Computed values

PET-OMat-S (machine-learned potential) predicts that a substitutional Be impurity at the Cu site (Be_Cu) in Ba2CuO3 (Immm) (1/5 substitution) has a substitution energy of -2.73 eV. PBEsol gives a substitutional Sb impurity at the Te site (Sb_Te) (site 3 of 6) in Cd4Hg3SeTe6 (P1) (1/12 substitution) a substitution energy of 1.29 eV. GAM predicts that a substitutional In impurity at the Ti site (In_Ti) in CsCl-type RuTi (1/16 substitution) (remark: doubtful: it includes the strain energy of another functional's geometry) has a substitution energy of 1.20 eV. PBEsol gives a substitutional Mn impurity at the Fe site (Mn_Fe) in EuFe2Si2 (I4/mmm) (1/10 substitution) a substitution energy of 0.42 eV. PET-OMat-S (machine-learned potential) predicts that a substitutional Ta impurity at the Sc site (Ta_Sc) in HfIr2Sc (P4/mmm) (1/8 substitution) has a substitution energy of 1.55 eV. PBEsol predicts that a substitutional Cu impurity at the Ge site (Cu_Ge) in beta-Ge3N4 (1/18 substitution) has a substitution energy of 4.85 eV. optB86b-vdW gives a substitutional P impurity at the N site (P_N) (site 2 of 5) in N8Ti5Zr3 (F222) (1/16 substitution) (remark: doubtful: it includes the strain energy of another functional's geometry) a substitution energy of 3.82 eV. r²SCAN gives a substitutional P impurity at the S site (P_S) (next to 1 Mg and 3 Zn) in MgS2Te2Zn3 (Pm) (1/8 substitution) a substitution energy of 2.11 eV. PBEsol+D3 gives Si substituting for As (site 4 of 4) in Ga7AlP4As4 (P3m1) (1 in 12) a substitution energy of 1.37 eV. r²SCAN gives Ge substituting for As in RuPdAs (F-43m) (1 in 16) a substitution energy of 0.10 eV. r²SCAN gives a substitutional Ag impurity at the Fe site (Ag_Fe) in FeIn2Se4 (I-42m) (1/5 substitution) a substitution energy of 0.49 eV. SevenNet-0 (machine-learned potential) predicts that a substitutional Sr impurity at the Bi site (Sr_Bi) in Bi2O9Si3 (P63/m) (1/4 substitution) has a substitution energy of -2.61 eV.